DFT results

Within transition-state theory on HSE06-D3(BJ)//r2SCAN+rVV10 with a ωB97M-V cluster correction, the reaction O-AlMe2* + H2O2 → O-AlMe(OOH)* + CH4 (co-reactant's ligand exchange; following O-H* + AlMe3 → O-AlMe2* + CH4; the grafted Al is bonded to one O and one OH of the surface) on (101) surface of α-cristobalite SiO$_2$ with 4.9 Q³ silanols per nm² (calculated in a cell of 1.63 square nanometers) (remark: r2SCAN+rVV10 missed its lab check on barriers) is found to have a common logarithm of the rate coefficient in s⁻¹ for reaction from the adsorbed state at T = 300 °C of 4.8 and a common logarithm of the rate coefficient in s⁻¹ for reaction from the adsorbed state at T = 400 °C of 5.9.
W solute at the fcc Rh Σ5 (001) twist boundary (dopant on Rh site, 1.38 dopant atoms/nm²) was studied in PBEsol + Landauer transport (remark: the same calculation in r2SCAN missed its lab check on pure metals' clean boundaries; may not be converged), where its ΔRA relative to the clean boundary equals 0.041 fΩ m², its specific resistance (resistance × area) equals 0.462 fΩ m², its ⟨R⟩, average electron reflection probability equals 52.2 % and its Landauer conductance per unit cross-sectional area equals 1.131 ×10¹⁵ S/m².
Within r2SCAN ΔSCF, the carbon–magnesium complex (C$_\text{O}$–Mg$_\text{Al}$) in alpha-Al$_2$O$_3$ (R-3c) (charge +1, atom: Mg with 5 O at 1.88 to 2.16 Å and 1 C at 2.13 Å, part of the defect) (remark: such values missed their lab check, which had only other elements; the frozen core may make Mg's shifts 10 to 20% too large) is found to have a Mg 2p core-level shift with respect to Mg_Al in the -1 charge state of 1.04 eV, a Mg 2p initial-state CLS vs. Mg_Al (q = -1) of 1.17 eV and a final-state component of the Mg 2p CLS (vs. Mg_Al with q = -1) of -0.13 eV.
Within HISS, chlorine substituting for carbon adjacent to vanadium substituting for silicon in 4H-SiC (on the quasi-cubic site of C and the quasi-cubic site of Si, net spin 2 μB at charge +2 and 3 μB at charge +1) (remark: the spin is unsure; such values missed their lab check) is found to have an emission FWHM at 0 K for hole capture in charge state +1 of 0.48 eV.
Within r2SCAN with HSE06 band edges, Rh on Zn's site in zinc-blende ZnSe (F-43m) (in the growth that favours it most, with chemical potentials relative to the elements of -0.02 eV for Rh and -0.85 eV for Zn) (remark: the defect may not keep this charge in a larger cell; an unsure finite-size correction; not checked against measurements) is found to have an E$_f$(q = +3, E$_F$ = E$_{VBM}$) of 1.39 eV.
2H-WSe2 (P63/mmc) with Ti on 12.5% of the W sites (2.0×10²¹ cm⁻³) (bulk layered crystal, periodic array of neutral dopants, at the undoped r2SCAN+rVV10 lattice, no spin-orbit coupling) was studied in HSE06 on r2SCAN+rVV10 geometries (remark: not checked against measurements; the valence band edge is ill-defined), where its doping shift ΔE$_v$ of the lowest-energy component of the split VB edge equals -0.626 eV, its spectral weight in the lowest-energy level arising from valence band edge splitting equals 20 %, its doping-induced shift of the second-lowest sublevel of the split valence band edge equals 0.534 eV and its spectral weight w of the second-lowest-lying state split from the VB edge equals 77 %.
the loss of one H atom from adsorbed Mo(CH$_2$CHCHCH$_2$)$_3$ to the Mo(110) surface, leaving Mo(CH$_2$CHCHCH$_2$)$_2$(CH$_2$CHCHCH)* and H*, at a NH precoverage of 9.1 per nm² (1.75 nm² of surface per periodic cell) was studied in harmonic transition-state theory on RPBE//rev-vdW-DF2 (remark: an adsorbed state may be short-lived; the layer has a lower arrangement that the search missed; the barrier may be too low, as DFT didn't follow the whole path; may be too fast, as any rise to the separated fragments isn't counted; the reactant is unbound in this method, so this means little), where its log10(k$_1$/s⁻¹), forward step, T = 200 °C equals 0.9, its log10(k$_1$/s⁻¹), forward step, T = 300 °C equals 3.0 and its log10(k$_1$/s⁻¹), forward step, T = 400 °C equals 4.5.
Within optB88-vdW//rev-vdW-DF2, CH$_3$CH(CH$_3$)NCHCH* → CH$_3$C(CH$_3$)NCHCH* + H* on the Al-terminated NiAl(100) surface (remark: not checked against measurements) is found to have a Δ$_r$E for separately adsorbed species of 0.24 eV.